First-principles data

Task: estimate the r2SCAN result for Al substituting for Mo at the coincidence interface of tetragonal MoSi$_2$(110) with Ru(0001) (one solute atom per 1.24 nm², matched at 7:19 surface cells, rotated by 4.2°, Ru strained by 1.6% and 1.3%) (remark: not checked against measurements; an idealized interface, with no sites tried inside the Ru; a lower structure may exist; a lower, rearranged form isn't counted; the conductor would break within itself first).
Answer: surface segregation energy (bulk MoSi$_2$ substitutional site → Ru fracture face, negative if segregation is favored) -2.94 eV